## YPt7Si2 [No. 139]
r²SCAN results
electronic density of states N(E_F) with SO coupling: 0.27 per eV per atom
cohesion energy calculated with SO coupling: 5.81 eV per atom

## EuRh3C [No. 221]
r²SCAN results
mean atomic volume: 14.7 Å³/atom